Crystal & Symmetry & Case & Functional & Remark & Result \\
\hline
monoclinic In$_3$AlB$_2$N$_6$ & Cm, no. 8 & P = 10 GPa & SevenNet-l3i5 (machine-learned potential) & - & mean atomic volume 10.7 Å3/atom \\
vanadium ditelluride & - & 2D sheet & DFT (PBE) & - & conduction band minimum below the vacuum level 4.76 eV \\
half-Heusler TiPtGe & - & - & DFT (PBE) & - & mean atomic volume 18.0 Å3/atom \\
orthorhombic ZrNbTi$_2$O$_8$ (zirconium niobium titanium oxide) & C222, no. 21 & biaxial ε$_∥$ = +2.4%, (010) plane & r2SCAN meta-GGA & doubtful: the average over energy may be far from the value at the Fermi level itself, and can even change the other way & mean density of states in a window of roughly ±0.4 eV centred on E$_F$ 0.277 states/eV per atom \\